First-principles data

* Li2CrHf2S6 in C2/m: r2SCAN shifted to the HSE06 gap calculated onset above band gap 0.20 eV, onset of direct absorption at 10 per μm 1.57 eV, direct absorption at 589 nm 11 per μm, efficiency of an ideal solar cell 0.5 μm thick by direct absorption 26.3 %
* TlAg2RuCl6 in R-3: HSE06 calculated least direct gap 1.88 eV
* Nb2PtAl3 in P63/mmc: r²SCAN colour CIELAB (L*) 77, colour CIELAB (a*) 0.00, colour CIELAB (b*) -1, colour CIELAB (C*) 1
* Bi6 O27 Ru8 Zn2 in C2, No. 5: HSE06 calculated least direct gap 1.10 eV
* Li2ZnSiO4 in P21/c: r²SCAN elastic constant (C46) 1.0 GPa
* Co1 Cs2 F6 Sr1 in Fm-3m, No. 225: HSE06 calculated band gap 5.13 eV
* Cr1 O6 Pu1 Rb1 in P21, No. 4: r²SCAN nearest neighbours (Cr–O) 1.63 Å, nearest neighbours (Pu–O) 1.78 Å, nearest neighbours (Rb–O) 2.78 Å
* Ge3 Ni1 Pt4 Sr2 in P-4m2, No. 115: HSE06 calculated band gap 0.00 eV
* Br2 Cl4 Cs2 Pa1 in C2/m, No. 12: r2SCAN+rVV10 site moments (Pa) 0.92 μB
* Al1 Ni8 Sc3 in R3m, No. 160: r²SCAN states at the Fermi level per eV per atom of its element (Sc 3d) 0.54, states at the Fermi level per eV per atom of its element (Ni 3d) 0.73, states at the Fermi level per eV per atom of its element (Al 3p) 0.58
* Cl6 Cs1 Ti1 Tl1 in P312, No. 149: r2SCAN+rVV10 shifted to the HSE06 gap onset of direct absorption at 1 per μm 3.00 eV, calculated onset above band gap 0.06 eV, onset of direct absorption at 10 per μm 3.01 eV, direct absorption at 589 nm 0.00 per μm, efficiency of an ideal solar cell 0.5 μm thick by direct absorption 3.8 %
* Y3CuSn2 in Pnma: r²SCAN volume 26.0 Å³/atom
* Bi1 Cu2 O7 Sr2 Y1 in Ima2, No. 46: r²SCAN sizes of spin moments (with spin-orbit coupling, Cu) 0.50 μB
* K2NaPmBr6 in P21/c: r2SCAN+rVV10 mean Bader basin volume (K) 22.0 Å³, mean Bader basin volume (Na) 9.4 Å³, mean Bader basin volume (Pm) 18.6 Å³, mean Bader basin volume (Br) 42.5 Å³
* Cr1 O8 Pa2 Zn1 in C2/m, No. 12: r²SCAN electron density of states mass 12 m_e, effective density of conduction states at 300 K 9.8e+20 per cm³, distance to the next conduction band of its spin 1.39 eV, hole mass 13 m_e, hole density of states mass 11 m_e, effective density of valence states at 300 K 8.7e+20 per cm³
* In1 Nb2 Ni2 in P42/mnm, No. 136: r²SCAN mean Bader charge (Nb) 1.01 e, mean Bader charge (Ni) -0.94 e, mean Bader charge (In) -0.15 e